First-principles data

Cd3Hg2Zn3S8 (space group P3m1) by Stillinger-Weber (force field) → elastic stiffness constant C44 29.33 GPa, ν (Hill average) 0.307, longitudinal sound speed in the polycrystalline material 4.791 km/s, transverse elastic wave velocity in the polycrystal 2.529 km/s, Debye temperature ΘD from the average sound velocity 296.6 K
Mg6LaZr intermetallic (space group #123) by PET-OMat-S (machine-learned potential) → elastic stiffness constant C44 39.82 GPa, ν (Hill average) 0.242, longitudinal sound speed in the polycrystalline material 4.836 km/s, transverse elastic wave velocity in the polycrystal 2.823 km/s, Debye temperature ΘD from the average sound velocity 323.0 K
GaAlPN (space group P3m1) by GGA-PBEsol → elastic stiffness constant C44 48.53 GPa, ν (Hill average) 0.299, empirically estimated Vickers hardness 7.729 GPa, longitudinal sound speed in the polycrystalline material 6.837 km/s, transverse elastic wave velocity in the polycrystal 3.664 km/s, Debye temperature ΘD from the average sound velocity 489.4 K
RbHCl2 (space group #140) by GGA-PBEsol → elastic stiffness constant C44 6.20 GPa, largest normal-mode wavenumber at the simulation cell's Brillouin-zone center 993.9 1/cm, ν (Hill average) 0.284, longitudinal sound speed in the polycrystalline material 3.065 km/s, transverse elastic wave velocity in the polycrystal 1.682 km/s, Debye temperature ΘD from the average sound velocity 189.3 K
indium tin telluride (In2SnTe) (space group #122) by PET-OMAD-S (machine-learned potential) → elastic stiffness constant C44 18.72 GPa, ν (Hill average) 0.327, longitudinal sound speed in the polycrystalline material 3.085 km/s, transverse elastic wave velocity in the polycrystal 1.565 km/s, Debye temperature ΘD from the average sound velocity 158.7 K
Ga5SbAs4 (space group I-4) by MACE-MPA-0 (machine-learned potential) → elastic stiffness constant C44 43.08 GPa, ν (Hill average) 0.279, empirically estimated Vickers hardness 4.401 GPa, longitudinal sound speed in the polycrystalline material 4.293 km/s, transverse elastic wave velocity in the polycrystal 2.377 km/s, Debye temperature ΘD from the average sound velocity 270.4 K
YCuGa5 (space group P4/mmm) by MACE-MPA-0 (machine-learned potential) → elastic stiffness constant C44 36.49 GPa, ν (Hill average) 0.274, longitudinal sound speed in the polycrystalline material 4.301 km/s, transverse elastic wave velocity in the polycrystal 2.401 km/s, Debye temperature ΘD from the average sound velocity 301.6 K
VCo2Zn intermetallic (space group #123) by PET-OMat-S (machine-learned potential) (remark: doubtful: the cell is unstable against strain in DFT) → elastic stiffness constant C44 89.37 GPa, ν (Hill average) 0.348
magnesium lanthanum hafnium oxide (MgLa2HfO6) (space group #148) by PET-OMAD-S+D3(BJ) (machine-learned potential) → elastic stiffness constant C44 69.11 GPa, ν (Hill average) 0.280, longitudinal sound speed in the polycrystalline material 5.644 km/s, transverse elastic wave velocity in the polycrystal 3.118 km/s, Debye temperature ΘD from the average sound velocity 441.7 K
ordered GaTe0.5Se0.5 (space group #160) by SevenNet-l3i5+D3(BJ) (machine-learned potential) → elastic stiffness constant C44 7.26 GPa, ν (Hill average) 0.322
Cd7S2Se2Te3 (space group #160) by PET-OMat-S+D3(BJ) (machine-learned potential) → elastic stiffness constant C44 10.82 GPa, ν (Hill average) 0.369, longitudinal sound speed in the polycrystalline material 3.419 km/s, transverse elastic wave velocity in the polycrystal 1.557 km/s, Debye temperature ΘD from the average sound velocity 168.0 K
LiTiPtIn intermetallic (space group #216) by GGA-PBEsol → elastic stiffness constant C44 96.12 GPa, ν (Hill average) 0.296, longitudinal sound speed in the polycrystalline material 4.771 km/s, transverse elastic wave velocity in the polycrystal 2.569 km/s, Debye temperature ΘD from the average sound velocity 342.1 K
Hf2V3Rh intermetallic (space group #166) by SevenNet-l3i5 (machine-learned potential) → elastic stiffness constant C44 25.02 GPa, ν (Hill average) 0.457, longitudinal sound speed in the polycrystalline material 4.254 km/s, transverse elastic wave velocity in the polycrystal 1.196 km/s, Debye temperature ΘD from the average sound velocity 160.4 K
calcium ruthenium rhodium phosphide (CaRuRhP2) (space group #119) by SevenNet-l3i5 (machine-learned potential) → elastic stiffness constant C44 39.70 GPa, ν (Hill average) 0.303, longitudinal sound speed in the polycrystalline material 5.229 km/s, transverse elastic wave velocity in the polycrystal 2.780 km/s, Debye temperature ΘD from the average sound velocity 365.5 K
Cd2Zn5Se7 (space group R3m) by PET-MAD-S 1.6 (machine-learned potential) → elastic stiffness constant C44 19.67 GPa, ν (Hill average) 0.315, longitudinal sound speed in the polycrystalline material 4.035 km/s, transverse elastic wave velocity in the polycrystal 2.098 km/s, Debye temperature ΘD from the average sound velocity 240.9 K
BaPdLiIn intermetallic (space group #160) by PET-MAD-S 1.6 (machine-learned potential) → elastic stiffness constant C44 8.46 GPa, ν (Hill average) 0.347, longitudinal sound speed in the polycrystalline material 3.076 km/s, transverse elastic wave velocity in the polycrystal 1.489 km/s, Debye temperature ΘD from the average sound velocity 165.5 K
cadmium mercury zinc sulfide (Cd3HgZn3S7) (space group #160) by Stillinger-Weber (force field) → elastic stiffness constant C44 30.32 GPa, ν (Hill average) 0.300, longitudinal sound speed in the polycrystalline material 5.011 km/s, transverse elastic wave velocity in the polycrystal 2.676 km/s, Debye temperature ΘD from the average sound velocity 315.0 K
ordered Rb0.5K0.5ZnP (space group #164) by SevenNet-0 (machine-learned potential) → elastic stiffness constant C44 10.98 GPa, ν (Hill average) 0.283, longitudinal sound speed in the polycrystalline material 4.011 km/s, transverse elastic wave velocity in the polycrystal 2.205 km/s, Debye temperature ΘD from the average sound velocity 247.4 K
Y6AlSn intermetallic (space group #123) by PET-OMAD-S (machine-learned potential) → elastic stiffness constant C44 40.43 GPa, ν (Hill average) 0.226, longitudinal sound speed in the polycrystalline material 4.225 km/s, transverse elastic wave velocity in the polycrystal 2.515 km/s, Debye temperature ΘD from the average sound velocity 278.0 K
TiNiRu5 intermetallic (space group #123) by PET-OMat-S (machine-learned potential) → elastic stiffness constant C44 67.88 GPa, ν (Hill average) 0.393, longitudinal sound speed in the polycrystalline material 5.354 km/s, transverse elastic wave velocity in the polycrystal 2.245 km/s, Debye temperature ΘD from the average sound velocity 310.1 K
Hf2Ti3MoN6 (space group P-3m1) by PET-MAD-S 1.6 (machine-learned potential) → elastic stiffness constant C44 183.3 GPa, ν (Hill average) 0.279, longitudinal sound speed in the polycrystalline material 6.719 km/s, transverse elastic wave velocity in the polycrystal 3.722 km/s, Debye temperature ΘD from the average sound velocity 566.9 K
ScRhNiZn intermetallic (space group #216) by HSE → elastic stiffness constant C44 75.13 GPa, ν (Hill average) 0.369
Ru3InSi2 (space group P4/mmm) by PET-MAD-S 1.6 (machine-learned potential) → elastic stiffness constant C44 92.94 GPa, ν (Hill average) 0.272, longitudinal sound speed in the polycrystalline material 5.902 km/s, transverse elastic wave velocity in the polycrystal 3.302 km/s, Debye temperature ΘD from the average sound velocity 456.5 K
LiSrBi intermetallic (space group #129) by PET-OMat-S (machine-learned potential) → elastic stiffness constant C44 22.09 GPa, ν (Hill average) 0.209, longitudinal sound speed in the polycrystalline material 3.167 km/s, transverse elastic wave velocity in the polycrystal 1.921 km/s, Debye temperature ΘD from the average sound velocity 203.9 K